Calculations on the Ti-Ru-Ga compound Ti₃Ru₂Ga₃ in P6̄2m with optPBE-vdW yield an enthalpy of formation of -0.5 eV atom⁻¹.
Calculations on Sc4S2TeSeCl4 in Cm with LDA (remark: doubtful: it includes the strain energy of another functional's geometry) yield an enthalpy of formation of -2.0 eV atom⁻¹.